Compound	Symmetry	Case	Functional	Remark	Result	experiment
KGdTe2	R-3m, rhombohedral	+0.8% uniaxial strain along [0001]	PET-OMat-S (machine-learned potential)	-	lowest optical phonon at the zone centre (negative if imaginary) 83.49 cm⁻¹	-
La2Rh2Sb	Immm, orthorhombic	-	PET-OMat-S (machine-learned potential)	-	lowest optical phonon at the zone centre (negative if imaginary) 66.93 cm⁻¹	-
Rb2PtSe2	Immm	+2.4% biaxial strain in the (100) plane	B3LYP	-	lowest optical phonon at the zone centre (negative if imaginary) 39.84 cm⁻¹	-
FrKI2	R-3m	-	PBEsol	-	lowest optical phonon at the zone centre (negative if imaginary) 45.86 cm⁻¹	-
InGaNBi	Pmn2_1, orthorhombic	on the lattice of InGaNSb	PBEsol	-	lowest optical phonon at the zone centre (negative if imaginary) 27.94 cm⁻¹	-
Cu5Si	P-62m	-3% uniaxial strain along [11-20]	r2SCAN	-	lowest optical phonon at the zone centre (negative if imaginary) 108.3 cm⁻¹	-
ZrAuCuAl	F-43m, cubic	on the lattice of ZrNiCuAl	EAM (force field)	-	lowest optical phonon at the zone centre (negative if imaginary) 147.6 cm⁻¹	-
Cs2TeBr3Cl3	Cm, monoclinic	-	HSE12	-	lowest optical phonon at the zone centre (negative if imaginary) 18.23 cm⁻¹	-
CaCu2SiS4	I-42m	-	r2SCAN	-	lowest optical phonon at the zone centre (negative if imaginary) 67.25 cm⁻¹; mean electronic relative permittivity 6.140; long-wavelength refractive index (mean over directions) 2.478; birefringence (extraordinary less ordinary index) -0.093	-
ordered Mg0.75Cd0.25	Fm-3m, cubic	on the lattice of Mg3Nd	r2SCAN	-	lowest optical phonon at the zone centre (negative if imaginary) 70.71 cm⁻¹	-
Ru2FePd5	I4/mmm, tetragonal	-	HSE06	not the ground state; doubtful	lowest optical phonon at the zone centre (negative if imaginary) 102.2 cm⁻¹	-
ordered Ba0.25Ca0.75Te	Cmmm, orthorhombic	-	SevenNet-l3i5+D3(BJ) (machine-learned potential)	-	lowest optical phonon at the zone centre (negative if imaginary) 41.46 cm⁻¹	-
ScAl2N3	I-4m2, tetragonal	-2.25% uniaxial strain along [100]	r2SCAN	-	lowest optical phonon at the zone centre (negative if imaginary) 204.2 cm⁻¹; mean lattice thermal conductivity at 300 K 98.98 W/(m K); lattice thermal conductivity across the c axis at 300 K 123.9 W/(m K); mean lattice thermal conductivity at 300 K with a single isotope of each element 99.06 W/(m K)	-
CsRbPdCl4	Pmmm, orthorhombic	-	PBEsol	-	lowest optical phonon at the zone centre (negative if imaginary) 55.59 cm⁻¹; mean electronic relative permittivity 2.724; long-wavelength refractive index (mean over directions) 1.651	-
B2 NiMn	Pm-3m, cubic	-1.6% uniaxial strain along [110]	HSEsol	-	lowest optical phonon at the zone centre (negative if imaginary) 260.1 cm⁻¹	-
BaAgCl6	R-3m	-	HSE06	-	lowest optical phonon at the zone centre (negative if imaginary) -158.5 cm⁻¹	-
WCo	Pmma, orthorhombic	+0.75% biaxial strain in the (001) plane	HSE06	-	lowest optical phonon at the zone centre (negative if imaginary) 57.04 cm⁻¹	-
MnTlSn	I4mm, tetragonal	-	r2SCAN	doubtful: it relaxed to a cell whose proportions differ from the given one's by over 8%	lowest optical phonon at the zone centre (negative if imaginary) 34.92 cm⁻¹	-
Ni4Au	R-3m, rhombohedral	at 8 GPa	EAM (force field)	-	lowest optical phonon at the zone centre (negative if imaginary) 53.61 cm⁻¹	-
TaS2H	R3m, rhombohedral	-	MACE-MPA-0+D3(BJ) (machine-learned potential)	-	lowest optical phonon at the zone centre (negative if imaginary) 239.6 cm⁻¹	-
CaO2	Pna2_1, orthorhombic	-2% biaxial strain in the (001) plane	r2SCAN+D3(BJ)-ATM	-	lowest optical phonon at the zone centre (negative if imaginary) 137.3 cm⁻¹; mean electronic relative permittivity 3.251; long-wavelength refractive index (mean over directions) 1.803	unstrained CaO2 (tetragonal, I4/mmm): refractive index 1.895 (at 589 nm)
Sc2CH2	P-3m1, trigonal	-	LDA	-	lowest optical phonon at the zone centre (negative if imaginary) 226.7 cm⁻¹	-
ordered In0.75Ga0.25Se0.5S0.5	R3m, rhombohedral	at 6 GPa	PET-OMat-S+D3(BJ) (machine-learned potential)	-	lowest optical phonon at the zone centre (negative if imaginary) 29.52 cm⁻¹	-
eta-Ti3N2	R-3m, rhombohedral	-	HISS	-	lowest optical phonon at the zone centre (negative if imaginary) 177.9 cm⁻¹	-